First-principles data

formula  space group  case  theory  remark  vertical distance of chlorine above the slab's uppermost atom [Å]  d_min(Cl_ads–Nb) [Å]
AsNb  I4₁md  freestanding 0.68-nm-thick (112)-oriented thin film, asymmetric slab of 6 atomic layers, ordered Cl adlayer (3.2 atoms/nm²) on the Nb-terminated top surface  r2SCAN  magnetic here, unlike the bulk, perhaps spuriously  1.87  2.55